Calculated properties

crystal  case  method  remark  log10 of the forward rate coefficient in s⁻¹ per surface site at 200 °C, for unit coverages of the reactants  log10 of the forward rate coefficient in s⁻¹ per surface site at 300 °C, for unit coverages of the reactants  log10 of the forward rate coefficient in s⁻¹ per surface site at 400 °C, for unit coverages of the reactants  log10 of the reverse rate coefficient in s⁻¹ per surface site at 300 °C, for unit coverages of the reacting species
the reaction Ru(EtCp)2* + H* → Ru(EtCp)* + EtCpH* on Ru(10-11)  EtCpH: 1-ethylcyclopentadiene  harmonic transition-state theory on r²SCAN+rVV10//rev-vdW-DF2  the same calculation in rev-vdW-DF2 missed its lab check on barriers; the path may rise further; only an estimate, as no saddle converged  -3.8  -0.8  1.2  -21.8